Crystal; Symmetry; System; Theory; Remark; Result
tetragonal rutile stannic oxide; -; rhodium-for-tin substitution (Rh_Sn), net magnetization 2 μB (q = +1), 1 μB (q = 0); HSE; such values missed their lab check; emission linewidth at 0 K for electron capture by the +1 charge state 0.46 eV
the reaction ScBr3* → ScBr2* + Br* on Al/Sc-terminated Al3Sc(111) precovered with 10.3 Sc per nm²; -; 1.16 nm² cell; rev-vdW-DF2; -; "Sc-Br bond length in the transition state (breaking bond) 3.24 angstrom; magnitude of the imaginary vibrational wavenumber at the saddle point, slab kept rigid 54 1/cm; net adsorbate charge at the transition state from Bader analysis -1.53 e; zero-point energy correction to the forward activation energy -0.01 eV"
disilicon dinitride oxide; Cmc21; vanadium-for-silicon substitution, net magnetization 1 μB (q = 0), 2 μB (q = -1); DD-r2SCAN; such barriers missed their lab check, and real ones can be far lower; "classical hole-capture energy barrier from the crossing of the configuration-coordinate curves, initial charge -1 2.01 eV; Eb (Marcus), hole capture, q = -1 1.83 eV"
bare W(110); -; adsorbed product of the step GaMe3 → GaMe2* + Me*, coverage 0.88 per nm²; r2SCAN on r2SCAN+rVV10 geometries; the product may have lower forms; work function (WF) of the surface with the adsorbed species 4.25 eV
polar orthorhombic Hf0.5Zr0.5O2 (space group 29) with cation-site Lu at 6.25% and compensating O vacancies on 1.56% of the O sublattice; -; polar-phase (111) in-plane lattice, ε∥ = +2%, this phase in its lowest-energy epitaxial orientation, single quasirandom Hf15Zr15Lu2O63 supercell; r2SCAN+rVV10; -; "mean qB(Lu) 2.21 e; mean qB(Hf) 2.73 e; mean qB(Zr) 2.69 e; mean qB(O) -1.36 e"
monoclinic gallia; -; germanium–nitrogen defect pair (Ge_Ga–N_O), charge +1, spin 1/2, on the Ga site with 4 O at a mean 1.84 Å and the O site with 3 Ga at a mean 1.87 Å, about C1 symmetry, nucleus: Ge with 3 O at 1.76 to 1.77 Å and 1 N at 1.83 Å, part of the defect, 1.83 Å from the atom with the most spin; PBEsol on HSE06 geometries; the isotropic part lacks core polarization; "isotropic hyperfine coupling A_iso of the ⁷³Ge nucleus 17.9 MHz; b(⁷³Ge) (hyperfine tensor with A∥ = a + 2b) 0.40 MHz"
H3PO4-facilitated water attack on cluster-modeled SiCN (SiF3-NHSi(CH3)3) with Si-N bond rupture in an aqueous medium; -; with 3 extra explicit water molecules and 1 M etchant, via an associative route; r2SCAN-D4/SMD//B3LYP-D4; "this method missed its lab check; ωB97M-V's Si-N barriers are far below those from measured etch rates"; "largest free energy barrier at 25 °C measured from the reactants or any preceding minimum 53.5 kJ/mol; decadic logarithm of the Eyring–Polanyi rate per bond in s⁻¹ at 25 °C with etchant at 1 mol dm⁻³ 3.4"
thermal ALD of CuAl2 on Al/Cu-terminated θ-CuAl2(101) from Cu(P(CH3)3)(acac), then Al(C2H5)3; -; doses: 10 Pa for 2 s then 100 Pa for 10 s, with 5 s purges, acac: acetylacetonate; a mean-field microkinetic model on r2SCAN+rVV10//rev-vdW-DF2 (worse than guessing on published processes); "this model missed its lab check; growth from the precursor alone may be false; the precursor already loosens a ligand as it lands; the model has no sink for the precursor's carbon, so any that stays limits growth; saturation is unsure, as dense layers rebuild the surface; no growth of CuAl2, with solid C favoured; that may be false, as this functional puts deposition too far uphill"; "net Al growth per cycle at 200 °C 0.00 atoms/nm²; net Cu growth per cycle at 200 °C 0.00 atoms/nm²; net Al growth per cycle at 300 °C 0.00 atoms/nm²; net Cu growth per cycle at 300 °C 0.00 atoms/nm²; net Al growth per cycle at 400 °C 0.00 atoms/nm²; net Cu growth per cycle at 400 °C 0.00 atoms/nm²"
initially bare amorphous HfO2, then modified (O replaced by 2 F: 0.8 per nm²); -; recoil ejection of HfF from the surface, kick along the outward normal to the group HfF as a whole with ligands that it shared with its neighbours, which has 5 Hf-O and 1 F-Hf bonds to the surface and whose Hf lies 1.08 Å below the highest atom, 1.19 nm² cell at 0 K, one trajectory after a recoil of 20.49 eV; r2SCAN molecular dynamics; a learned potential made the glass; "PE gain (t = 13.28 fs) 2.07 eV; PE gain (t = 24.21 fs) 3.62 eV; PE gain (t = 37.84 fs) 6.04 eV; PE gain (t = 51.91 fs) 7.03 eV; PE gain (t = 67.86 fs) 9.19 eV; PE gain (t = 85.69 fs) 10.85 eV"
amorphous In-Ga-Zn oxide (In:Ga:Zn = 2:3:1); -; O atom (neighbours Ga at 1.81 Å (which has 4 O), Ga at 1.92 Å (5 O), In at 2.12 Å (6 O)), defect-free, quenched sample 1, 1 eV broadening, energy scale calibrated to ZnO's measured peak; r2SCAN with a full core hole; "such values missed their lab check; a learned potential made the glass"; "rising-edge energy at 0.25 Mb in the O K-edge absorption spectrum 532.50 eV; spectral centroid Ec of the oxygen K-edge absorption in the range 528 to 548 eV 538.73 eV; 1st peak energy in O K-XANES (of 4 peaks) 534.0 eV; energy position of oxygen K-edge XANES peak 2 of 4 537.1 eV; position of the 3rd of 4 oxygen K-edge X-ray absorption peaks 545.2 eV; O K-edge NEXAFS peak position (4th of 4) 547.2 eV"
the aqueous cleavage of the Si-N bond of SiF3-N(SiH3)2 (a cluster model of silicon nitride) by OH⁻; -; no further explicit waters, etchant at 1 mol/L, associative path; ωB97M-V/C-PCM//B3LYP-D4; "this method missed its lab check; the change with temperature is unreliable; with so few waters the barrier may be far off; ωB97M-V's Si-N barriers are far below those from measured etch rates"; decadic logarithm of the Eyring–Polanyi rate per bond in s⁻¹ at 80 °C with etchant at 1 mol dm⁻³ -1.3
gaseous TaF(NH2); -; name: amidofluorotantalum; G0W0@ωB97X-D3(BJ)//ωB97X-D3(BJ); "not checked against measurements; a ground state's spin is unsure"; "BE of occupied level 1 (levels counted from the highest, degeneracies grouped) 7.1 eV; BE of occupied level 2 (levels counted from the highest, degeneracies grouped) 7.7 eV; BE of occupied level 3 (levels counted from the highest, degeneracies grouped) 7.8 eV; BE of occupied level 4 (levels counted from the highest, degeneracies grouped) 11.0 eV; BE of occupied level 5 (levels counted from the highest, degeneracies grouped) 13.9 eV; BE of occupied level 6 (levels counted from the highest, degeneracies grouped) 15.0 eV"
SiGe oxide etching by acid hydrolysis with H3O⁺(aq) (cluster Ge(OH)3-OSiH3, Ge-O bond broken); -; with 4 extra explicit water molecules and 1 M etchant, via an associative route; ωB97M-V/SMD//B3LYP-D4; "this method missed its lab check; the change with temperature is unreliable; probably too high, as the hydronium must stay beside the bond"; "largest free energy barrier at 80 °C measured from the reactants or any preceding minimum 65.3 kJ/mol; decadic logarithm of the Eyring–Polanyi rate per bond in s⁻¹ at 80 °C with etchant at 1 mol dm⁻³ 3.2; largest free energy barrier at 160 °C measured from the reactants or any preceding minimum 83.2 kJ/mol; decadic logarithm of the Eyring–Polanyi rate per bond in s⁻¹ at 160 °C with etchant at 1 mol dm⁻³ 2.9"
cubic BN (F-43m) with Se on 1.56% of the N sites (1.3×10²¹ cm⁻³); -; periodic array of neutral dopants, at the undoped r2SCAN lattice, no spin-orbit coupling; TASK on r2SCAN geometries; the same calculation in HSE06 missed its lab check; "rigid-band electron optical effective mass of the undoped host at equal carrier density 0.397 mₑ; rigid-band unscreened plasma energy of the pristine host at equal electron density 2.15 eV"
boron nitride; F-43m; N knock-on, struck atom coordinated to 4 B, 184 atoms per cell, 0 K, momentum transfer along [0.75 0.4 1], 54° off the direction to a bonded atom, N lying 2.4 Å downrange at a lateral offset of 0.9 Å; r2SCAN molecular dynamics; "not checked against measurements; from the kinematics of one head-on collision with a free atom"; "threshold H ion energy for any lasting displacement damage 124 eV; threshold He ion energy for any lasting displacement damage 45.0 eV; threshold B ion energy for any lasting displacement damage 31.6 eV; threshold F ion energy for any lasting displacement damage 31.8 eV; threshold Ar ion energy for any lasting displacement damage 40.5 eV; threshold As ion energy for any lasting displacement damage 58.6 eV"
aqueous [Ce(H2PO4)2(H2O)7]²⁺ ion; -; "tricapped trigonal prismatic, singlet, ligand bound by 2 phosphoryl O, protonated at phosphoryl O ×4; ligand, in any protonation state: phosphate"; B3LYP-D4/C-PCM with no outer waters; -; "O–H bond length for the most positively charged H 0.973 angstrom; zero-point energy (ZPE) 653.3 kJ/mol; coordination number of Ce 9"